formula, space group, case, functional, remark, result
Nb4AsP3, C2, -, r2SCAN, "doubtful: the average over energy may be far from the value at the Fermi level itself, and can even change the other way", density of states within about 0.4 eV of the Fermi energy 0.232 states/eV per atom
Ta₃GeSi₅, -, "film with its surfaces parallel to the (001) planes, t_film ≈ 13 Å, surface ∥ parent {0001}_hex", PBE, -, workfunction 4.25 eV